Relaxed structures from a DFT study of an Al vacancy near the interface of pseudomorphic Al0.5Ga0.5N on GaN(0001)

They can include metastable forms and reference structures, such as a clean host or a free molecule. Learned potentials proposed many of the starting structures, and made any amorphous part.

A periodic cell (Al39Ga120N160, charge -1, net moment 2 μB), relaxed in r2SCAN:
319
Lattice="12.7344 0 0 0 11.0283 0 0 0 25.6158" pbc="T T T"
N 0.001 1.84 0.731
N 3.18 1.838 0.686
N 6.369 1.838 0.73
N 9.549 1.837 0.684
N 1.589 4.595 0.686
N 4.776 4.595 0.731
N 7.957 4.593 0.68
N 11.145 4.596 0.729
N 3.184 7.354 0.731
N 6.365 7.351 0.666
N 9.553 7.353 0.725
N 12.732 7.352 0.686
N 1.592 10.111 0.732
N 4.772 10.109 0.681
N 7.961 10.11 0.725
N 11.141 10.108 0.685
Ga 4.77 0.916 1.335
Ga 7.964 0.921 1.346
Ga 11.136 0.916 1.336
Ga 0.004 3.68 1.35
Ga 3.178 3.674 1.337
Ga 6.373 3.679 1.346
Ga 9.545 3.673 1.333
Ga 1.585 6.431 1.338
Ga 4.783 6.438 1.341
Ga 7.951 6.431 1.326
Ga 11.146 6.437 1.347
Ga 3.189 9.195 1.348
Ga 6.362 9.185 1.326
Ga 9.554 9.192 1.344
Ga 12.728 9.187 1.337
Ga 1.596 0.923 1.35
N 1.593 0.92 3.306
N 4.773 0.918 3.297
N 7.96 0.92 3.303
N 11.14 0.918 3.297
N 0.001 3.677 3.306
N 3.181 3.675 3.298
N 6.369 3.677 3.303
N 9.548 3.675 3.296
N 1.589 6.432 3.298
N 4.777 6.435 3.3
N 7.956 6.432 3.291
N 11.143 6.434 3.304
N 3.185 9.192 3.304
N 6.364 9.188 3.291
N 9.552 9.191 3.302
N 12.732 9.189 3.298
Ga 3.184 1.839 3.936
Ga 6.366 1.838 3.93
Ga 9.551 1.839 3.934
Ga 12.733 1.838 3.933
Ga 1.592 4.596 3.936
Ga 4.775 4.596 3.929
Ga 7.959 4.597 3.932
Ga 11.141 4.595 3.931
Ga 0 7.353 3.935
Ga 3.183 7.352 3.93
Ga 6.368 7.353 3.931
Ga 9.548 7.352 3.928
Ga 1.591 10.109 3.932
Ga 4.777 10.109 3.933
Ga 7.957 10.108 3.928
Ga 11.142 10.11 3.935
N -0.001 1.838 5.89
N 3.183 1.838 5.892
N 6.366 1.838 5.888
N 9.55 1.838 5.891
N 1.591 4.595 5.892
N 4.774 4.595 5.888
N 7.959 4.596 5.889
N 11.142 4.595 5.889
N 0 7.352 5.892
N 3.183 7.352 5.888
N 6.367 7.352 5.889
N 9.55 7.352 5.887
N 1.591 10.109 5.89
N 4.775 10.109 5.89
N 7.958 10.109 5.887
N 11.142 10.109 5.891
Ga 1.591 0.919 6.526
Ga 4.775 0.919 6.525
Ga 7.958 0.918 6.524
Ga 11.142 0.919 6.526
Ga 3.184 3.676 6.526
Ga 6.366 3.676 6.525
Ga 9.55 3.676 6.525
Ga 12.733 3.676 6.526
Ga 1.592 6.434 6.526
Ga 4.775 6.433 6.525
Ga 7.958 6.433 6.524
Ga 11.141 6.433 6.525
Ga -0.001 9.19 6.526
Ga 3.183 9.19 6.525
Ga 6.367 9.19 6.524
Ga 9.549 9.19 6.524
N 1.59 0.919 8.482
N 4.774 0.919 8.479
N 7.958 0.918 8.48
N 11.142 0.919 8.48
N 3.183 3.676 8.48
N 6.366 3.676 8.481
N 9.55 3.676 8.479
N 12.733 3.676 8.482
N 1.591 6.433 8.48
N 4.774 6.433 8.481
N 7.958 6.433 8.478
N 11.141 6.433 8.481
N -0.001 9.19 8.479
N 3.182 9.19 8.482
N 6.367 9.19 8.478
N 9.549 9.19 8.48
Ga 3.184 1.838 9.118
Ga 6.365 1.837 9.119
Ga 9.55 1.838 9.118
Ga 12.732 1.837 9.121
Ga 1.592 4.595 9.118
Ga 4.774 4.595 9.121
Ga 7.959 4.596 9.117
Ga 11.14 4.594 9.121
Ga 0 7.353 9.118
Ga 3.182 7.351 9.121
Ga 6.368 7.353 9.117
Ga 9.548 7.351 9.12
Ga 1.59 10.108 9.12
Ga 4.776 10.11 9.117
Ga 7.957 10.108 9.12
Ga 11.142 10.11 9.117
N 3.185 1.839 11.069
N 6.364 1.835 11.072
N 9.552 1.839 11.069
N 12.731 1.837 11.076
N 1.593 4.596 11.069
N 4.772 4.594 11.075
N 7.961 4.596 11.068
N 11.139 4.594 11.075
N 3.181 7.35 11.075
N 0.001 7.353 11.069
N 6.369 7.353 11.067
N 9.547 7.35 11.073
N 1.588 10.108 11.074
N 4.777 10.11 11.067
N 7.955 10.107 11.072
N 11.144 10.111 11.068
Ga 1.592 0.92 11.709
Ga 4.774 0.917 11.72
Ga 7.959 0.918 11.71
Ga 11.139 0.918 11.72
Ga -0.001 3.678 11.711
Ga 3.181 3.675 11.719
Ga 6.369 3.675 11.708
Ga 9.547 3.675 11.72
Ga 1.589 6.432 11.719
Ga 4.779 6.435 11.711
Ga 7.956 6.432 11.722
Ga 11.142 6.434 11.71
Ga 3.185 9.192 11.706
Ga 6.365 9.188 11.722
Ga 9.55 9.19 11.709
Ga 12.731 9.189 11.719
N 1.622 0.938 13.658
N 4.744 0.901 13.679
N 7.99 0.937 13.655
N 11.111 0.901 13.681
N 0.031 3.696 13.66
N 3.15 3.658 13.68
N 6.399 3.691 13.652
N 9.52 3.658 13.679
N 1.559 6.415 13.679
N 7.927 6.415 13.678
N 4.81 6.453 13.66
N 11.174 6.451 13.656
N 3.213 9.211 13.651
N 6.336 9.171 13.678
N 9.583 9.209 13.652
N 12.703 9.173 13.68
Ga -0.001 1.84 14.283
Al 3.185 1.837 14.271
Ga 6.369 1.836 14.287
Al 9.548 1.838 14.271
Al 1.592 4.596 14.271
Ga 4.78 4.592 14.277
Al 7.958 4.596 14.274
Ga 11.14 4.598 14.287
Ga 3.184 7.357 14.276
Al 6.374 7.356 14.282
Ga 9.549 7.354 14.29
Al 12.732 7.352 14.269
Ga 1.593 10.11 14.282
Al 4.777 10.108 14.274
Ga 7.959 10.108 14.291
Al 11.139 10.108 14.27
N 3.148 1.821 16.16
N 6.395 1.847 16.239
N 9.519 1.817 16.159
N 0.028 1.859 16.238
N 1.56 4.58 16.163
N 4.809 4.606 16.226
N 7.922 4.566 16.153
N 11.17 4.614 16.239
N 6.34 7.335 16.17
N 12.703 7.335 16.159
N 3.211 7.376 16.225
N 9.584 7.375 16.228
N 1.618 10.13 16.236
N 4.733 10.09 16.152
N 7.996 10.124 16.229
N 11.112 10.091 16.16
Al 1.595 0.925 16.804
Ga 4.766 0.903 16.82
Al 7.965 0.911 16.814
Ga 11.131 0.914 16.811
Al 0.002 3.684 16.808
Ga 3.179 3.673 16.812
Al 6.378 3.675 16.806
Ga 9.533 3.672 16.821
Ga 1.587 6.436 16.811
Al 4.794 6.443 16.775
Al 11.14 6.441 16.813
Al 3.192 9.199 16.804
Al 9.551 9.19 16.808
Ga 12.724 9.186 16.81
Ga 7.943 6.429 16.875
Ga 6.358 9.176 16.877
N 4.581 6.321 18.634
N 1.618 0.944 18.698
N 8.015 0.956 18.702
N 0.038 3.7 18.701
N 6.408 3.68 18.7
N 8.11 6.288 18.737
N 11.21 6.458 18.7
N 3.206 9.226 18.699
N 9.593 9.212 18.699
N 6.316 9.387 18.739
N 4.712 0.939 18.774
N 11.122 0.89 18.77
N 9.547 3.618 18.774
N 3.138 3.655 18.77
N 1.553 6.425 18.771
N 12.704 9.175 18.77
Ga 0.003 1.847 19.335
Al 3.163 1.845 19.339
Ga 6.379 1.823 19.328
Al 9.559 1.821 19.34
Al 1.587 4.603 19.334
Al 7.975 4.577 19.334
Ga 11.143 4.609 19.328
Ga 9.537 7.348 19.327
Al 12.729 7.356 19.338
Ga 1.593 10.122 19.337
Al 4.771 10.129 19.335
Ga 7.948 10.095 19.327
Al 11.134 10.099 19.336
Ga 4.802 4.559 19.353
Ga 3.173 7.395 19.356
N 3.137 1.821 21.236
N 9.524 1.812 21.238
N 1.555 4.58 21.232
N 7.93 4.551 21.238
N 12.701 7.337 21.235
N 4.722 10.104 21.238
N 11.11 10.088 21.233
N 0.03 1.859 21.303
N 6.398 1.852 21.302
N 4.803 4.598 21.309
N 11.176 4.616 21.301
N 3.203 7.378 21.31
N 9.596 7.375 21.304
N 1.619 10.131 21.305
N 8.001 10.135 21.304
N 6.33 7.33 21.466
Ga 7.979 6.411 21.822
Ga 6.359 9.218 21.822
Al 1.591 0.923 21.87
Ga 4.763 0.922 21.864
Al 7.967 0.92 21.863
Ga 11.136 0.91 21.867
Al 0.002 3.681 21.864
Ga 3.166 3.667 21.869
Al 6.377 3.672 21.869
Ga 9.55 3.664 21.863
Ga 1.574 6.431 21.869
Al 4.742 6.413 21.863
Al 11.148 6.438 21.863
Al 3.186 9.201 21.873
Al 9.553 9.191 21.863
Ga 12.724 9.187 21.867
N 1.625 0.94 23.768
N 4.738 0.904 23.83
N 7.996 0.943 23.765
N 11.11 0.898 23.831
N 0.036 3.697 23.765
N 3.145 3.656 23.831
N 6.402 3.695 23.768
N 9.521 3.653 23.83
N 1.554 6.413 23.832
N 4.797 6.446 23.769
N 7.933 6.407 23.82
N 11.182 6.453 23.764
N 3.216 9.213 23.771
N 6.331 9.181 23.82
N 9.589 9.212 23.765
N 12.7 9.171 23.832
Ga 0.003 1.842 24.391
Al 3.179 1.837 24.401
Ga 6.373 1.839 24.389
Al 9.549 1.836 24.398
Al 1.587 4.594 24.401
Ga 4.78 4.592 24.392
Al 7.959 4.593 24.391
Ga 11.147 4.599 24.388
Ga 3.183 7.358 24.393
Al 6.367 7.352 24.367
Ga 9.555 7.354 24.381
Al 12.729 7.351 24.4
Ga 1.594 10.113 24.393
Al 4.773 10.111 24.393
Ga 7.963 10.112 24.381
Al 11.139 10.107 24.399

A periodic cell (Al39Ga120N160, net moment 3 μB), relaxed in r2SCAN:
319
Lattice="12.7344 0 0 0 11.0283 0 0 0 25.6158" pbc="T T T"
N 0 1.839 0.732
N 3.18 1.837 0.687
N 6.368 1.838 0.733
N 9.548 1.837 0.687
N 1.588 4.594 0.686
N 4.775 4.595 0.731
N 7.956 4.593 0.684
N 11.143 4.596 0.732
N 3.183 7.353 0.732
N 6.364 7.351 0.671
N 9.552 7.353 0.73
N 12.731 7.351 0.687
N 1.591 10.111 0.733
N 4.772 10.108 0.685
N 7.96 10.11 0.73
N 11.14 10.108 0.687
Ga 4.769 0.915 1.342
Ga 11.136 0.916 1.343
Ga 3.176 3.673 1.342
Ga 9.544 3.673 1.341
Ga 1.585 6.43 1.343
Ga 4.782 6.437 1.349
Ga 7.95 6.431 1.336
Ga 6.361 9.184 1.336
Ga 12.727 9.187 1.343
Ga 1.595 0.922 1.355
Ga 7.963 0.922 1.354
Ga 0.004 3.679 1.355
Ga 6.372 3.679 1.353
Ga 11.146 6.436 1.354
Ga 3.188 9.194 1.353
Ga 9.555 9.193 1.353
N 1.592 0.92 3.308
N 4.772 0.918 3.3
N 7.96 0.92 3.307
N 11.139 0.918 3.301
N 0.001 3.677 3.308
N 3.18 3.675 3.3
N 6.368 3.677 3.307
N 9.548 3.675 3.3
N 1.589 6.432 3.3
N 4.777 6.435 3.304
N 7.955 6.432 3.296
N 11.143 6.434 3.308
N 3.184 9.191 3.307
N 6.364 9.188 3.296
N 9.551 9.191 3.307
N 12.731 9.189 3.301
Ga 3.184 1.839 3.939
Ga 6.365 1.838 3.935
Ga 9.55 1.839 3.939
Ga 12.732 1.838 3.936
Ga 1.592 4.596 3.939
Ga 4.774 4.595 3.934
Ga 7.959 4.596 3.937
Ga 11.14 4.595 3.936
Ga 0 7.353 3.939
Ga 3.183 7.351 3.934
Ga 6.367 7.353 3.937
Ga 9.548 7.351 3.934
Ga 1.59 10.109 3.936
Ga 4.776 10.109 3.938
Ga 7.956 10.108 3.934
Ga 11.142 10.11 3.939
N -0.001 1.838 5.893
N 3.183 1.838 5.895
N 6.366 1.838 5.892
N 9.55 1.838 5.894
N 1.591 4.595 5.895
N 4.774 4.595 5.892
N 7.958 4.596 5.893
N 11.141 4.595 5.893
N -0.001 7.352 5.895
N 3.183 7.352 5.892
N 6.367 7.352 5.893
N 9.549 7.352 5.891
N 1.591 10.109 5.893
N 4.775 10.109 5.894
N 7.957 10.109 5.891
N 11.142 10.11 5.895
Ga 1.59 0.919 6.527
Ga 4.775 0.919 6.527
Ga 7.957 0.919 6.526
Ga 11.142 0.919 6.527
Ga 3.183 3.677 6.527
Ga 6.366 3.676 6.526
Ga 9.55 3.677 6.527
Ga 12.733 3.676 6.527
Ga 1.591 6.434 6.527
Ga 4.774 6.433 6.527
Ga 7.958 6.434 6.527
Ga 11.141 6.433 6.527
Ga -0.001 9.191 6.527
Ga 3.183 9.19 6.527
Ga 6.367 9.19 6.527
Ga 9.549 9.19 6.527
N 1.59 0.919 8.485
N 4.774 0.919 8.482
N 7.958 0.919 8.484
N 11.142 0.92 8.483
N 3.183 3.676 8.483
N 6.366 3.676 8.484
N 9.55 3.676 8.482
N 12.733 3.676 8.485
N 1.591 6.433 8.483
N 4.774 6.433 8.485
N 7.958 6.433 8.482
N 11.141 6.433 8.485
N -0.001 9.191 8.482
N 3.182 9.19 8.485
N 6.366 9.19 8.482
N 9.55 9.19 8.484
Ga 3.184 1.839 9.116
Ga 6.365 1.837 9.117
Ga 9.551 1.839 9.116
Ga 12.732 1.838 9.119
Ga 1.592 4.596 9.116
Ga 4.773 4.595 9.119
Ga 7.959 4.596 9.116
Ga 11.141 4.595 9.118
Ga 0 7.353 9.116
Ga 3.182 7.352 9.118
Ga 6.367 7.353 9.116
Ga 9.549 7.352 9.118
Ga 1.59 10.109 9.118
Ga 4.776 10.11 9.116
Ga 7.957 10.109 9.118
Ga 11.143 10.11 9.115
N 3.185 1.839 11.071
N 6.364 1.836 11.075
N 9.553 1.84 11.07
N 12.731 1.838 11.077
N 1.593 4.596 11.071
N 4.772 4.594 11.077
N 7.961 4.596 11.071
N 11.14 4.594 11.076
N 0.002 7.354 11.07
N 3.181 7.351 11.077
N 6.369 7.354 11.071
N 9.548 7.351 11.076
N 1.588 10.109 11.076
N 4.777 10.111 11.071
N 7.956 10.108 11.076
N 11.145 10.111 11.07
Ga 1.592 0.92 11.705
Ga 4.773 0.919 11.714
Ga 7.96 0.921 11.703
Ga 11.14 0.918 11.715
Ga 0.001 3.678 11.706
Ga 3.18 3.675 11.714
Ga 6.368 3.676 11.702
Ga 9.549 3.675 11.714
Ga 1.589 6.432 11.714
Ga 4.777 6.434 11.704
Ga 7.957 6.432 11.714
Ga 11.144 6.434 11.703
Ga 3.184 9.192 11.701
Ga 6.365 9.19 11.714
Ga 9.553 9.192 11.701
Ga 12.732 9.19 11.714
N 1.623 0.939 13.658
N 4.744 0.902 13.68
N 7.991 0.939 13.655
N 11.112 0.902 13.681
N 0.032 3.696 13.659
N 3.151 3.658 13.68
N 6.399 3.692 13.653
N 9.521 3.658 13.68
N 1.56 6.415 13.679
N 7.928 6.415 13.681
N 4.808 6.452 13.659
N 11.176 6.452 13.656
N 3.213 9.211 13.652
N 6.336 9.173 13.681
N 9.585 9.21 13.652
N 12.704 9.173 13.68
Ga 0.001 1.841 14.276
Al 3.183 1.839 14.264
Ga 6.368 1.838 14.276
Al 9.551 1.839 14.263
Al 1.592 4.597 14.265
Ga 4.777 4.592 14.27
Al 7.959 4.593 14.26
Ga 11.143 4.597 14.277
Al 0.001 7.353 14.263
Ga 3.182 7.356 14.269
Al 6.369 7.353 14.259
Ga 9.555 7.356 14.27
Ga 1.593 10.111 14.275
Al 4.773 10.111 14.259
Ga 7.964 10.112 14.27
Al 11.144 10.111 14.262
N 3.15 1.82 16.159
N 9.518 1.819 16.158
N 0.029 1.859 16.235
N 6.396 1.851 16.236
N 1.561 4.579 16.161
N 4.809 4.608 16.225
N 7.923 4.571 16.151
N 11.171 4.614 16.236
N 6.339 7.335 16.164
N 12.703 7.335 16.157
N 3.212 7.375 16.224
N 9.584 7.375 16.224
N 1.621 10.129 16.234
N 4.737 10.089 16.151
N 7.996 10.126 16.224
N 11.112 10.093 16.157
Al 1.595 0.924 16.799
Ga 4.764 0.911 16.805
Al 7.965 0.919 16.799
Ga 11.135 0.916 16.803
Al 0.005 3.682 16.801
Ga 3.178 3.674 16.806
Al 6.372 3.676 16.799
Ga 9.54 3.672 16.805
Ga 1.587 6.433 16.806
Al 4.785 6.438 16.781
Ga 7.947 6.433 16.794
Al 11.146 6.439 16.799
Al 3.187 9.194 16.798
Ga 6.361 9.179 16.794
Al 9.558 9.194 16.794
Ga 12.727 9.186 16.803
N 4.611 6.338 18.641
N 1.62 0.939 18.695
N 8.005 0.952 18.695
N 0.035 3.699 18.696
N 6.4 3.683 18.697
N 8.15 6.285 18.697
N 11.193 6.456 18.694
N 3.205 9.215 18.696
N 9.597 9.217 18.692
N 6.335 9.43 18.697
N 4.726 0.916 18.766
N 11.117 0.898 18.764
N 3.14 3.648 18.766
N 9.532 3.64 18.765
N 1.547 6.419 18.766
N 12.701 9.173 18.765
Ga 0.007 1.847 19.336
Al 3.164 1.839 19.338
Ga 6.372 1.829 19.336
Al 9.558 1.829 19.338
Al 1.586 4.598 19.334
Ga 11.15 4.603 19.334
Ga 9.585 7.379 19.349
Al 12.731 7.355 19.338
Ga 1.589 10.118 19.338
Ga 8 10.124 19.35
Al 11.146 10.11 19.336
Al 7.954 4.542 19.354
Ga 4.789 4.571 19.355
Ga 3.172 7.377 19.356
Al 4.726 10.128 19.355
N 3.141 1.816 21.231
N 9.519 1.816 21.23
N 1.553 4.576 21.228
N 7.923 4.559 21.236
N 12.697 7.334 21.23
N 4.726 10.095 21.237
N 11.107 10.089 21.229
N 0.029 1.857 21.299
N 6.396 1.852 21.3
N 4.801 4.598 21.306
N 11.173 4.615 21.298
N 3.2 7.374 21.307
N 9.592 7.375 21.302
N 1.619 10.128 21.301
N 8 10.134 21.302
N 6.332 7.332 21.428
Ga 7.971 6.416 21.847
Ga 6.359 9.209 21.848
Al 1.591 0.921 21.872
Ga 4.761 0.92 21.873
Al 7.965 0.926 21.872
Ga 11.135 0.913 21.871
Al 0.002 3.679 21.869
Ga 3.165 3.665 21.872
Al 6.368 3.673 21.878
Ga 9.548 3.666 21.872
Ga 1.573 6.427 21.872
Al 4.748 6.417 21.86
Al 11.15 6.435 21.872
Al 3.181 9.193 21.88
Al 9.557 9.194 21.877
Ga 12.723 9.186 21.872
N 1.625 0.939 23.767
N 4.738 0.902 23.83
N 7.995 0.942 23.766
N 11.108 0.898 23.829
N 0.034 3.697 23.764
N 3.144 3.654 23.83
N 6.401 3.695 23.769
N 9.518 3.654 23.829
N 1.553 6.412 23.83
N 4.799 6.447 23.765
N 7.932 6.408 23.824
N 11.179 6.453 23.766
N 3.215 9.212 23.771
N 6.332 9.18 23.825
N 9.587 9.212 23.768
N 12.698 9.17 23.83
Ga 0.003 1.842 24.397
Al 3.177 1.836 24.406
Ga 6.371 1.839 24.398
Al 9.548 1.836 24.405
Al 1.586 4.593 24.405
Ga 4.777 4.593 24.397
Al 7.957 4.591 24.402
Ga 11.147 4.598 24.396
Ga 3.183 7.355 24.398
Al 6.363 7.35 24.38
Ga 9.556 7.354 24.395
Al 12.729 7.351 24.406
Ga 1.593 10.113 24.399
Al 4.77 10.11 24.403
Ga 7.963 10.114 24.395
Al 11.139 10.108 24.406

A periodic cell (Al39Ga120N160, charge +1, net moment 4 μB), relaxed in r2SCAN:
319
Lattice="12.7344 0 0 0 11.0283 0 0 0 25.6158" pbc="T T T"
N 0 1.839 0.732
N 3.18 1.837 0.688
N 6.368 1.838 0.735
N 9.548 1.837 0.688
N 1.589 4.594 0.688
N 4.776 4.595 0.736
N 7.956 4.594 0.688
N 11.143 4.596 0.733
N 3.183 7.353 0.736
N 6.364 7.351 0.68
N 9.552 7.353 0.734
N 12.731 7.351 0.688
N 1.592 10.111 0.734
N 4.772 10.108 0.689
N 7.96 10.11 0.734
N 11.14 10.108 0.688
Ga 11.137 0.916 1.348
Ga 3.175 3.672 1.35
Ga 9.546 3.672 1.349
Ga 7.951 6.43 1.347
Ga 6.36 9.186 1.347
Ga 12.727 9.187 1.349
Ga 1.595 0.923 1.361
Ga 4.768 0.917 1.35
Ga 7.964 0.923 1.362
Ga 0.004 3.679 1.36
Ga 6.372 3.678 1.362
Ga 1.583 6.429 1.35
Ga 4.781 6.437 1.359
Ga 11.148 6.435 1.361
Ga 3.187 9.194 1.362
Ga 9.556 9.194 1.361
N 1.592 0.92 3.31
N 4.772 0.918 3.303
N 7.96 0.92 3.311
N 11.139 0.918 3.302
N 0.001 3.677 3.31
N 3.18 3.675 3.303
N 6.368 3.677 3.31
N 9.547 3.675 3.302
N 1.589 6.432 3.303
N 4.777 6.435 3.308
N 7.955 6.432 3.301
N 11.143 6.434 3.31
N 3.184 9.191 3.31
N 6.364 9.188 3.301
N 9.551 9.191 3.31
N 12.731 9.189 3.303
Ga 3.183 1.838 3.944
Ga 6.365 1.837 3.941
Ga 9.551 1.839 3.943
Ga 12.732 1.838 3.94
Ga 1.591 4.595 3.944
Ga 4.773 4.595 3.94
Ga 7.959 4.596 3.943
Ga 11.141 4.594 3.94
Ga 0 7.353 3.944
Ga 3.182 7.351 3.94
Ga 6.367 7.353 3.944
Ga 9.548 7.351 3.94
Ga 1.59 10.109 3.94
Ga 4.775 10.109 3.944
Ga 7.957 10.108 3.94
Ga 11.142 10.11 3.943
N 3.183 1.838 5.897
N 6.366 1.838 5.896
N 9.55 1.838 5.897
N 12.733 1.838 5.894
N 1.591 4.595 5.897
N 4.774 4.595 5.895
N 7.958 4.596 5.897
N 11.141 4.595 5.895
N -0.001 7.352 5.897
N 3.183 7.352 5.895
N 6.366 7.352 5.897
N 9.549 7.352 5.895
N 1.591 10.109 5.895
N 4.775 10.109 5.897
N 7.957 10.109 5.895
N 11.141 10.109 5.897
Ga 1.59 0.919 6.529
Ga 4.774 0.919 6.529
Ga 7.957 0.918 6.529
Ga 11.142 0.919 6.529
Ga 3.183 3.676 6.529
Ga 6.365 3.676 6.529
Ga 9.55 3.676 6.529
Ga 12.733 3.676 6.529
Ga 1.591 6.433 6.529
Ga 4.774 6.433 6.53
Ga 7.958 6.433 6.53
Ga 11.141 6.433 6.529
Ga -0.001 9.19 6.528
Ga 3.182 9.19 6.529
Ga 6.366 9.19 6.53
Ga 9.549 9.19 6.529
N 1.59 0.919 8.486
N 4.774 0.919 8.484
N 7.957 0.918 8.486
N 11.142 0.919 8.484
N 3.183 3.676 8.485
N 6.365 3.676 8.488
N 9.549 3.676 8.485
N 12.733 3.676 8.486
N 1.591 6.433 8.485
N 4.774 6.433 8.488
N 7.957 6.433 8.486
N 11.141 6.433 8.487
N -0.001 9.19 8.483
N 3.182 9.19 8.488
N 6.366 9.19 8.486
N 9.549 9.19 8.487
Ga 3.183 1.838 9.114
Ga 6.365 1.837 9.116
Ga 9.551 1.838 9.114
Ga 12.732 1.838 9.117
Ga 1.591 4.595 9.114
Ga 4.773 4.595 9.118
Ga 7.959 4.596 9.115
Ga 11.141 4.594 9.117
Ga 0 7.353 9.114
Ga 3.181 7.351 9.118
Ga 6.367 7.353 9.116
Ga 9.549 7.351 9.117
Ga 1.589 10.109 9.116
Ga 4.775 10.11 9.115
Ga 7.957 10.108 9.117
Ga 11.143 10.11 9.114
N 3.184 1.839 11.071
N 6.364 1.836 11.075
N 9.552 1.839 11.071
N 12.731 1.837 11.077
N 1.592 4.596 11.071
N 4.771 4.594 11.08
N 7.961 4.596 11.073
N 11.14 4.593 11.076
N 0.001 7.354 11.07
N 3.181 7.35 11.079
N 6.368 7.353 11.076
N 9.547 7.35 11.079
N 1.587 10.108 11.076
N 4.777 10.111 11.073
N 7.955 10.108 11.079
N 11.145 10.111 11.07
Ga 1.591 0.92 11.7
Ga 4.772 0.919 11.708
Ga 7.96 0.921 11.697
Ga 11.14 0.918 11.71
Ga 0 3.676 11.7
Ga 3.178 3.674 11.707
Ga 6.368 3.675 11.696
Ga 9.55 3.674 11.708
Ga 1.587 6.431 11.707
Ga 4.776 6.434 11.701
Ga 7.957 6.432 11.71
Ga 11.144 6.433 11.697
Ga 3.182 9.193 11.695
Ga 6.364 9.19 11.71
Ga 9.553 9.192 11.695
Ga 12.731 9.189 11.709
N 1.621 0.938 13.656
N 4.743 0.903 13.678
N 7.99 0.94 13.654
N 11.112 0.901 13.68
N 0.031 3.695 13.657
N 3.148 3.657 13.677
N 6.399 3.691 13.652
N 9.521 3.657 13.678
N 1.558 6.414 13.677
N 7.927 6.416 13.686
N 4.807 6.452 13.665
N 11.175 6.45 13.654
N 3.212 9.211 13.651
N 6.336 9.172 13.687
N 9.585 9.211 13.651
N 12.703 9.173 13.679
Al 7.96 4.589 14.248
Al 6.369 7.354 14.249
Al 4.769 10.113 14.248
Ga 0 1.84 14.268
Al 3.18 1.838 14.254
Ga 6.368 1.837 14.267
Al 9.553 1.838 14.254
Al 1.59 4.596 14.256
Ga 4.775 4.586 14.254
Ga 11.144 4.596 14.267
Al 0 7.354 14.254
Ga 3.175 7.357 14.254
Ga 9.559 7.357 14.257
Ga 1.59 10.112 14.267
Ga 7.967 10.114 14.257
Al 11.145 10.111 14.255
N 7.924 4.567 16.146
N 4.734 10.093 16.146
N 3.147 1.819 16.154
N 9.52 1.818 16.153
N 0.029 1.858 16.231
N 6.396 1.851 16.233
N 1.559 4.579 16.157
N 4.806 4.603 16.217
N 11.171 4.614 16.232
N 6.337 7.335 16.179
N 12.702 7.335 16.153
N 3.206 7.376 16.216
N 9.587 7.375 16.219
N 1.62 10.128 16.232
N 7.997 10.129 16.22
N 11.112 10.092 16.155
Al 4.768 6.429 16.733
Al 1.592 0.923 16.791
Ga 4.762 0.917 16.791
Al 7.966 0.923 16.787
Ga 11.137 0.915 16.794
Al 0.004 3.68 16.793
Ga 3.172 3.67 16.791
Al 6.371 3.675 16.787
Ga 9.546 3.668 16.791
Ga 1.581 6.431 16.792
Ga 7.96 6.425 16.754
Al 11.15 6.436 16.787
Al 3.183 9.195 16.787
Ga 6.361 9.195 16.755
Al 9.56 9.195 16.784
Ga 12.727 9.186 16.794
N 4.555 6.306 18.611
N 1.62 0.938 18.69
N 8.004 0.957 18.688
N 0.035 3.697 18.69
N 6.401 3.689 18.691
N 8.2 6.258 18.673
N 11.196 6.452 18.686
N 3.209 9.215 18.691
N 9.596 9.216 18.688
N 6.336 9.488 18.673
N 4.727 0.924 18.758
N 11.118 0.897 18.759
N 3.137 3.648 18.758
N 9.538 3.638 18.757
N 1.545 6.416 18.758
N 12.702 9.171 18.76
Ga 0.007 1.846 19.333
Al 3.159 1.839 19.334
Ga 6.372 1.83 19.335
Al 9.566 1.828 19.335
Al 1.582 4.595 19.331
Ga 11.157 4.599 19.332
Al 12.731 7.356 19.335
Ga 1.583 10.121 19.336
Al 11.152 10.113 19.333
Ga 4.781 4.539 19.359
Al 7.966 4.511 19.356
Ga 3.14 7.388 19.36
Ga 9.615 7.388 19.354
Ga 8.023 10.145 19.354
Al 4.704 10.153 19.357
N 3.142 1.816 21.226
N 9.519 1.816 21.226
N 1.554 4.576 21.224
N 7.922 4.562 21.233
N 12.697 7.334 21.225
N 4.728 10.093 21.233
N 11.107 10.088 21.225
N 0.03 1.856 21.295
N 6.397 1.854 21.296
N 4.801 4.601 21.303
N 11.173 4.615 21.294
N 3.203 7.373 21.304
N 9.591 7.375 21.3
N 1.621 10.127 21.296
N 7.999 10.134 21.3
N 6.332 7.332 21.485
Al 1.59 0.92 21.874
Ga 4.76 0.926 21.879
Al 7.967 0.932 21.877
Ga 11.137 0.912 21.873
Al 0.003 3.677 21.87
Ga 3.158 3.662 21.878
Al 6.369 3.673 21.885
Ga 9.554 3.663 21.877
Ga 1.567 6.423 21.878
Al 4.725 6.405 21.888
Ga 7.993 6.404 21.872
Al 11.156 6.433 21.876
Al 3.179 9.195 21.886
Ga 6.358 9.234 21.872
Al 9.562 9.197 21.884
Ga 12.724 9.186 21.875
N 1.625 0.94 23.764
N 4.738 0.901 23.829
N 7.995 0.942 23.765
N 11.108 0.898 23.827
N 0.035 3.697 23.762
N 3.145 3.655 23.829
N 6.401 3.695 23.77
N 9.517 3.654 23.828
N 1.554 6.413 23.829
N 4.8 6.448 23.775
N 7.931 6.409 23.832
N 11.179 6.454 23.765
N 3.216 9.212 23.771
N 6.332 9.179 23.832
N 9.587 9.212 23.769
N 12.698 9.17 23.828
Ga 0.004 1.842 24.401
Al 3.175 1.835 24.412
Ga 6.372 1.838 24.407
Al 9.55 1.835 24.411
Al 1.585 4.593 24.411
Ga 4.777 4.587 24.41
Al 7.957 4.585 24.413
Ga 11.149 4.598 24.403
Al 6.363 7.35 24.4
Ga 3.178 7.359 24.41
Ga 9.562 7.357 24.407
Al 12.729 7.352 24.412
Ga 1.591 10.115 24.405
Al 4.765 10.112 24.414
Ga 7.969 10.117 24.407
Al 11.141 10.109 24.412
